Ti(OMe)4 adsorbed on bare RuAl(110) (molecular adsorption, coverage 1.00 nm⁻²) was studied in vdW-DF2, where its shortest Ti_ads–Ru_surf bond distance equals 2.47 Å. Within vdW-DF2, TiI4 on clean Ru(0001) (molecular adsorption, coverage 0.99 nm⁻²) (remark: partly dissociated, with a bond stretched by over 18%; at best metastable, as a reacted form is lower in r2SCAN+rVV10) is found to have a shortest Ti_ads–Ru_surf bond distance of 2.20 Å.